compound  symmetry  case  theory  remark  result  experiment
Hf4TaSe10  P-1  substitutional Ti impurity at the Hf site (site 1 of 2), 1 of 8 replaced  r²SCAN+SOC  doubtful: it includes the strain energy of another functional's geometry  substitution energy E_sub 0.78 eV  -
BeTl2GeTe4  I-42m  -  r²SCAN+SOC  -  electron effective mass 0.73 mₑ  -
MgGeP2  I-42d  Zr substituting for Mg, 1 in 10  HSE06 hybrid DFT  -  calculated widest gap in the density of states around EF 1.014 eV; calculated occupied-unoccupied gap 0.615 eV; total spin magnetic moment of the cell 2 Bohr magnetons; highest spin magnetic moment among all atomic sites 0.762 Bohr magnetons  undoped MgGeP2 (sphalerite, F-43m): band gap 2.0 eV
Mg4ScZn5  P4/mmm  (110) surface, 6.9 Å film  r2SCAN meta-GGA  doubtful: the cells may differ in a second way, such as a distortion that only some of them made, so their differences needn't come from the stated change  film thickness (nucleus to nucleus) 4.901 angstrom  -